[ωB97M-V//ωB97X-D3(BJ)] gaseous Ni(NH3), name: amminenickel (remark: a ground state's spin is unsure; spin-contaminated; not a one-electron transition, so may not be a spectrum's first strong band): cation relaxation energy (E_relaxed − E_neutral geometry) = -0.02 eV, E⁻(R_anion) − E⁻(R_neutral) for an anion made of weakly interacting fragments = -0.28 eV
[ωB97M-V//ωB97X-D3(BJ)] gaseous GeCl3(OAc), name: (acetato)trichlorogermane: cation relaxation energy (E_relaxed − E_neutral geometry) = -0.71 eV, negative-ion energy change on relaxing from the neutral's geometry = -1.59 eV
[ωB97M-V//ωB97X-D3(BJ)] gaseous NbF4, name: niobium tetrafluoride: cation relaxation energy (E_relaxed − E_neutral geometry) = -0.87 eV
[ωB97M-V//ωB97X-D3(BJ)] gaseous InCl(NH2)2, name: diamidochloroindium: cation relaxation energy (E_relaxed − E_neutral geometry) = -0.71 eV, negative-ion energy change on relaxing from the neutral's geometry = -1.00 eV
[ωB97M-V//ωB97X-D3(BJ)] gaseous InH2I, name: dihydridoiodoindium: cation relaxation energy (E_relaxed − E_neutral geometry) = -0.36 eV, negative-ion energy change on relaxing from the neutral's geometry = -0.65 eV
[ωB97M-V//ωB97X-D3(BJ)] gaseous TaClBr3, name: tribromochlorotantalum: cation relaxation energy (E_relaxed − E_neutral geometry) = -0.35 eV, negative-ion energy change on relaxing from the neutral's geometry = -0.28 eV
[ωB97M-V//ωB97X-D3(BJ)] gaseous Mg(iPr-amd), name: (N,N'-diisopropylacetamidinato)magnesium: cation relaxation energy (E_relaxed − E_neutral geometry) = -0.17 eV, negative-ion energy change on relaxing from the neutral's geometry = -0.14 eV
[ωB97M-V//ωB97X-D3(BJ)] gaseous NHEt, name: ethylaminyl radical (remark: spin-contaminated): energy of the optimised, rearranged cation relative to the vertically ionised molecule = -4.97 eV
[ωB97M-V//ωB97X-D3(BJ)] gaseous ZrF(OH)3, name: fluorotrihydroxozirconium: cation relaxation energy (E_relaxed − E_neutral geometry) = -0.76 eV
[ωB97M-V//ωB97X-D3(BJ)] gaseous MgCl(NHtBu), name: (tert-butylamido)chloromagnesium: cation relaxation energy (E_relaxed − E_neutral geometry) = -0.25 eV
[ωB97M-V//ωB97X-D3(BJ)] gaseous MnI, name: manganese monoiodide: cation relaxation energy (E_relaxed − E_neutral geometry) = -0.10 eV, negative-ion energy change on relaxing from the neutral's geometry = -0.14 eV
[ωB97M-V//ωB97X-D3(BJ)] gaseous NbOBr3, name: tribromooxoniobium: cation relaxation energy (E_relaxed − E_neutral geometry) = -0.40 eV, negative-ion energy change on relaxing from the neutral's geometry = -0.51 eV